Calculated properties

Q: What does rev-vdW-DF2 give for AgBa2NaBr6 (R3) (remark: doubtful: it relaxed to a cell whose proportions differ from the given one's by over 8%)?
A: The CBM effective mass is 0.33 m0.

Q: What does r2SCAN give for CuZnAu2Sc2 (I4/mmm)?
A: The volume per atom is 17.0 A^3/atom.

Q: What does SevenNet-0+D3(BJ) (machine-learned potential) give for GaBNAs (P-6m2) (remark: doubtful: it relaxed to a cell whose proportions differ from the given one's by over 8%)?
A: The VRH shear modulus G is 26.95 GPa, the Young's modulus E in the Hill approximation is 72.35 GPa, the elastic modulus C11 is 301.1 GPa, the elastic modulus C12 is 162.1 GPa, the elastic modulus C13 is 24.39 GPa and the elastic modulus C33 is 35.95 GPa.

Q: What does PBEsol give for AlSc3N4 (R-3m) (-1% biaxial strain parallel to (0001))?
A: The computed band gap is 0.16 eV.

Task: estimate the r2SCAN result for InAu (Pnma).
Answer: volume per atom 21.3 A^3/atom

Q: What does LDA give for Al3In4As2Sb5 (R3m) (remark: doubtful: it includes the strain energy of another functional's geometry)?
A: The formation enthalpy is -0.12 eV atom⁻¹.

Q: What does PBEsol give for GaMn (P213) (at p = 10 GPa) (remark: without LO-TO splitting)?
A: The top zone-centre optical mode is 339 cm^-1.

Task: estimate the PET-OMAD-S (machine-learned potential) result for MoTa3N4 (P-6m2).
Answer: compression modulus 326 GPa

Task: estimate the HSE06 result for ZnAuPdCa (R3m).
Answer: formation enthalpy -0.64 eV atom⁻¹

Task: estimate the HSE06 result for GeSi3C3Sn (Cm).
Answer: computed lowest direct band-gap energy E_dir 0.743 eV

Task: estimate the OFR2 result for AuSn2 (C2/c).
Answer: DOS within ~0.2 eV of E_F 0.415 states/eV per atom

Q: What does r2SCAN give for ScNi2Si2 (I4/mmm)?
A: The DOS within ~0.4 eV of E_F is 0.633 states/eV per atom and the maximum zone-centre phonon frequency ω_max of the modelled cell is 483.4 cm^-1.

Task: estimate the r2SCAN result for AgRb2Br3Cl (Amm2).
Answer: volume per atom 36.7 A^3/atom

Q: What does PBEsol give for Zn3MgSe3Te (P3m1) ((11-20)-plane biaxial strain: +1%, cell clamped out of plane)?
A: The lowest q = 0 optical phonon frequency ν_opt (minus sign if imaginary) is 38.17 cm^-1.

Q: What does PET-MAD-S 1.6 (machine-learned potential) give for Sr3Ra3S2O4 (P-1)?
A: The volume per atom is 26.1 A^3/atom.

Task: estimate the r2SCAN result for TaCu3S2Te2 (Cmm2) (+3% [010] uniaxial strain, lateral dimensions fixed).
Answer: lowest q = 0 optical phonon frequency ν_opt (minus sign if imaginary) 69.30 cm^-1, one-third of the trace of the high-frequency dielectric tensor 6.998 and static refractive index n(0) averaged over directions 2.646

Task: estimate the HSE06 result for Sc4Sb3Se (Cmmm).
Answer: volume per atom 24.0 A^3/atom

Q: What does r2SCAN give for Mg6S2Te3Se (Cm)?
A: The transverse elastic wave velocity in the polycrystal is 2.225 km s⁻¹ and the elastic-constant Debye temperature T_D is 243.4 K.

Task: estimate the HISS result for NiAs-type ScTe (P63/mmc) (+1% uniaxial deformation along [1-100]).
Answer: DOS within ~0.2 eV of E_F 0.443 states/eV per atom, strain-induced change in total energy 0.519 meV atom⁻¹ and uniaxial tensile stress (negative in compression) 0.696 GPa

Q: What does OFR2 give for IrRuSc2 (P4/mmm)?
A: The DOS within ~0.2 eV of E_F is 0.421 states/eV per atom and the mean magnitude of the group velocity on the Fermi surface is 6.395 10⁵ m/s.

Q: What does BLYP+SOC give for SnPt2La (R-3m) (same cell size and shape as LaPt2Ga)?
A: The DOS within ~0.2 eV of E_F is 0.572 states/eV per atom and the mean magnitude of the group velocity on the Fermi surface is 5.613 10⁵ m/s.

Task: estimate the HSE06 result for Ge3Si5 (R3m) (-0.8% uniaxial deformation along [0001]).
Answer: mean strain normal to the load axis 0.131 %

Q: What does rev-vdW-DF2 give for PN2Br5 (P1) (remark: doubtful)?
A: The CBM effective mass is 1.30 m0.

Task: estimate the r2SCAN+SOC result for IrLiRb2Br6 (P-3m1).
Answer: CBM effective mass 1.05 m0

Q: What does r2SCAN+D3(BJ)-ATM give for PdNa2O3 (C2/m)?
A: The ε(0) is 10.1.

Task: estimate the LDA result for NiTiGe half-Heusler.
Answer: CBM effective mass 0.87 m0

Task: estimate the vdW-DF2 result for MgCdS2 (I41/amd).
Answer: computed band gap 0.62 eV

Task: estimate the PBEsol result for Pb8SSe6Te (Cmmm).
Answer: lowest q = 0 optical phonon frequency ν_opt (minus sign if imaginary) 26.98 cm^-1, average κ_L at 300 K 1.519 W/mK and average lattice thermal conductivity of the isotopically pure crystal at 300 K 1.523 W/mK

Q: What does LAK give for Zr5C2N3 (P-6m2) (on the lattice of Nb5C2N3)?
A: The computed band gap is 0.00 eV.

As measured, SnPd3 (Pm-3m) has a = 3.978 Å (ordered Cu3Au type).
Q: What does r2SCAN give for L12 SnPd3?
A: The lattice parameter a is 4.001 Å, the mass per unit volume is 11.36 g/cc, the average nearest-neighbour interatomic distance is 2.829 Å, the min. Pd–1NN distance is 2.829 Å and the first-shell Pd bond distance (max.) is 2.829 Å.

Q: What does HSE06 give for InTaO2 (R-3m)?
A: The lowest q = 0 optical phonon frequency ν_opt (minus sign if imaginary) is 37.58 cm^-1.

Q: What does HSE06 give for AgRhGeS4 (Imma) (on the lattice of AgRhSnS4)?
A: The computed lowest direct band-gap energy E_dir is 1.427 eV.